monolayer phosphorene on CoSi2(110); r²SCAN+rVV10 with HSE06 band edges (remark: the sheet didn't stay whole; this method failed a lab check: a barrier's change between two contacts, against spectra); n-type SBH: 0.609 eV; p-type SBH: 0.908 eV
scandium(III) selenide (001) [Fddd] with a Ni3Sn4(100) [C2/m] overlayer; r²SCAN+rVV10 with HSE06 band edges (remark: this method failed a lab check: a barrier's change between two metals on one substrate); n-type SBH: 0.302 eV; p-type SBH: 0.947 eV
lanthanum disilicate (011) [P21/c] with an aluminum(110) [Fm-3m] overlayer, coincidence cell 3; r²SCAN+rVV10 with HSE06 band edges (remark: this method failed a lab check: a barrier's change between two metals on one substrate); n-type SBH: 3.24 eV; p-type SBH: 3.71 eV
copper germanium selenide (010) [Cc] with a cobalt disilicide (110) [Fm-3m] overlayer; r²SCAN+rVV10 with HSE06 band edges (remark: this method failed a lab check: a barrier's change between two metals on one substrate); n-type SBH: 0.00651 eV; p-type SBH: 0.477 eV
silver oxide (110) [Pn-3m] with a silver(110) [Fm-3m] overlayer; r²SCAN+rVV10 with HSE06 band edges (remark: this method failed a lab check: a barrier's change between two metals on one substrate); n-type SBH: 0.252 eV; p-type SBH: 0.779 eV
lanthanum hafnate (110) [Fd-3m] with a tungsten(110) [Im-3m] overlayer; r²SCAN+rVV10 with HSE06 band edges (remark: this method failed a lab check: a barrier's change between two metals on one substrate); n-type SBH: 2.29 eV; p-type SBH: 3.61 eV
cadmium silicon arsenide (110) [I-42d] with a Nb2Se3(10-1) [P21/m] overlayer; r²SCAN+rVV10 with HSE06 band edges (remark: this method failed a lab check: a barrier's change between two metals on one substrate); n-type SBH: 0.937 eV; p-type SBH: 0.517 eV
Cmmm Nb5B6(010) on Pbcm TlF(100); r²SCAN+rVV10 with HSE06 band edges (remark: this method failed a lab check: a barrier's change between two metals on one substrate); n-type SBH: 0.602 eV; p-type SBH: 2.89 eV
nickel monosilicide contact to silicon(110); r²SCAN with HSE06 band edges (remark: this method failed a lab check: a barrier's change on adding atoms); n-type SBH: 0.502 eV; p-type SBH: 0.617 eV; vs measured: NiSi on Si: Schottky barrier for electrons 0.68 eV (n-type Si), Schottky barrier for holes 0.45 eV (p-type)
platinum disulfide (0001) [P-3m1] with a gold(111) [Fm-3m] overlayer; r²SCAN+rVV10 with HSE06 band edges (remark: this method failed a lab check: a barrier's change between two metals on one substrate); n-type SBH: 0.460 eV; p-type SBH: 0.740 eV
Ca3SiO(110) [Pnma] with a tungsten(110) [Im-3m] overlayer, coincidence cell 3; r²SCAN+rVV10 with HSE06 band edges (remark: this method failed a lab check: a barrier's change between two metals on one substrate); n-type SBH: 0.875 eV; p-type SBH: -0.322 eV
platinum silicide contact to In2AsP(001); r²SCAN with HSE06 band edges (remark: this method failed a lab check: a barrier's change between two contacts on one III–V crystal; this method failed a lab check: a barrier's change between two nitrides or other such compounds on Si or Ge); n-type SBH: 0.0601 eV; p-type SBH: 0.691 eV
strontium metasilicate (100) [C2/c] with a copper germanium telluride (010) [Imm2] overlayer, coincidence cell 2; r²SCAN+rVV10 with HSE06 band edges (remark: this method failed a lab check: a barrier's change between two metals on one substrate); n-type SBH: 3.14 eV; p-type SBH: 3.32 eV
P63/mmc Tl(0001) on I41/a HfGeO4(112); r²SCAN+rVV10 with HSE06 band edges (remark: this method failed a lab check: a barrier's change between two metals on one substrate); n-type SBH: 2.80 eV; p-type SBH: 3.45 eV
cadmium selenide (110) [F-43m] with a ZrMo2(110) [Fd-3m] overlayer; r²SCAN+rVV10 with HSE06 band edges (remark: this method failed a lab check: a barrier's change between two metals on one substrate); n-type SBH: -0.312 eV; p-type SBH: 1.70 eV
barium titanate (210) [P4mm] with a PtSn2(111) [Fm-3m] overlayer; r²SCAN+rVV10 with HSE06 band edges (remark: this method failed a lab check: a barrier's change between two metals on one substrate); n-type SBH: 0.267 eV; p-type SBH: 3.02 eV
cesium dichloroiodide (01-12) [R-3m] with a LiPd(10-10) [P-6m2] overlayer; r²SCAN+rVV10 with HSE06 band edges (remark: this method failed a lab check: a barrier's change between two metals on one substrate); n-type SBH: 1.48 eV; p-type SBH: 1.73 eV
P63/mmc C(0001) on P42/mbc SeO2(100); r²SCAN+rVV10 with HSE06 band edges (remark: this method failed a lab check: a barrier's change between two metals on one substrate); n-type SBH: 0.440 eV; p-type SBH: 4.58 eV
cesium hexafluorogermanate (110) [Fm-3m] with a vanadium(110) [Im-3m] overlayer, coincidence cell 3; r²SCAN+rVV10 with HSE06 band edges (remark: this method failed a lab check: a barrier's change between two metals on one substrate); n-type SBH: 1.55 eV; p-type SBH: 7.25 eV
AlO2H(100) [Pnma] with an iron rhodium (100) [Pm-3m] overlayer; r²SCAN+rVV10 with HSE06 band edges (remark: this method failed a lab check: a barrier's change between two metals on one substrate); n-type SBH: 3.10 eV; p-type SBH: 4.76 eV
P63/mmc AuSn(10-10) on Pnma CaZrO3(010); r²SCAN+rVV10 with HSE06 band edges (remark: this method failed a lab check: a barrier's change between two metals on one substrate); n-type SBH: 1.54 eV; p-type SBH: 4.09 eV
CaAgP(10-10) [P-62m] with a zirconium disilicide (021) [Cmcm] overlayer; r²SCAN+rVV10 with HSE06 band edges (remark: this method failed a lab check: a barrier's change between two metals on one substrate); n-type SBH: -0.125 eV; p-type SBH: 0.267 eV
iridium(001)/hafnium oxide (001) (tetragonal zirconia structure) stack; r²SCAN+rVV10 with HSE06 band edges; n-type SBH: 2.55 eV
rubidium oxide (100) [Fm-3m] with a tantalum carbide (100) [Fm-3m] overlayer; r²SCAN+rVV10 with HSE06 band edges (remark: this method failed a lab check: a barrier's change between two metals on one substrate); n-type SBH: 2.11 eV; p-type SBH: 0.639 eV